Simulation summary

With r²SCAN, we obtain for Mg2Bi2O7 (C2/m) (remark: without LO-TO splitting) a highest-frequency Γ mode without LO–TO splitting of 816 cm-1.